Computed values

- Ti3Mo3Ge2Si (P-62m, no. 189), ε_[0001] = -2%, uniaxial: mBEEF V/N 15.0 Å³/atom
- CaAgIn5 (P4/mmm): r2SCAN+SOC density of states N(E) averaged over approximately EF ± 0.2 eV 0.388 states/eV per atom
- HgZn2CdTe4 (Pm, no. 6): PBEsol bulk modulus B 45 GPa
- VRuIrGa (F-43m, no. 216): MACE-MPA-0 (machine-learned potential) lowest Γ-point phonon frequency excluding acoustic modes (imaginary reported as negative) 164.7 cm-1